We ran HSE06 hybrid DFT on Ca2PdCuP2 (No. 187) (remark: doubtful: it includes the strain energy of another functional's geometry) and found that its ΔHf is -1.03 eV per atom. We ran DFT (PBEsol) on Mg2HgZnSeTe3 (No. 1) and found that its mean atomic volume is 30.5 Å3/atom.